Simulation summary

Formula & Symmetry & Functional & Result \\
\hline
ZrSnS3Se & Cm, monoclinic & optPBE-vdW & enthalpy of formation -1.0 eV atom⁻¹ \\
Sn5Ge4Si3 & Cm, monoclinic & GGA-PBEsol & enthalpy of formation 0.1 eV atom⁻¹ \\
Sn2Cu2Ag & P-6m2, hexagonal & GGA-PBEsol & mean atomic volume 19 Å³/atom \\
CdCaPH & P6_3mc, hexagonal & r²SCAN & effective mass of electrons 0.47 mₑ \\